Simulation summary

A vacancy–F defect pair (VSi–FC) in 4H-SiC (in its lowest form at each charge) was studied in HSE06 (remark: it may have changed its form; not checked against measurements), where its ε(0/-1) − E_VBM at +2% biaxial (001) strain equals 1.940 eV. A Cu–C defect pair (Cu_i–C_Si) in α-quartz SiO2 (#154) (in its lowest form at each charge) was studied in HSE06 (remark: the supercell may bias an open shell's anisotropy; it may have changed its form; not checked against measurements), where its ε(+1/0) − E_VBM at +2% biaxial (001) strain equals 3.951 eV.